Calculated properties

zinc blende SiGe, hydrogen–gallium defect pair (H_{i}–Ga_{Si}), ordered alloy, total magnetic moment 1 μB for q = -1 and 0 μB for q = -2, metastable configuration for q = -1; HSE (remark: one charge is never the lowest (negative U); the pair isn't bound at some charges; depends on the cell's size; such values missed their lab check); E_rel (q = -1, from the q = -2 geometry) 0.10 eV; Huang–Rhys factor for lattice relaxation after the charge-state change -2 → -1, evaluated in charge state -1 5.7; ħω_eff, charge state q = -1, along the -1/-2 configuration coordinate 17 meV; E_rel (q = -2, from the q = -1 geometry) 0.12 eV; Huang–Rhys factor for lattice relaxation after the charge-state change -1 → -2, evaluated in charge state -2 6.3; ħω_eff, charge state q = -2, along the -1/-2 configuration coordinate 20 meV
monoclinic zirconium dioxide, vanadium replacing zirconium, spin state with total moment 1 μB for defect charge +2 and 0 μB for defect charge +1; DD-r2SCAN (remark: the same atoms are lower as another defect; from an extrapolated curve; such values missed their lab check); E_rel (q = +2, from the q = +1 geometry) 1.16 eV; Huang–Rhys factor for lattice relaxation after the charge-state change +1 → +2, evaluated in charge state +2 29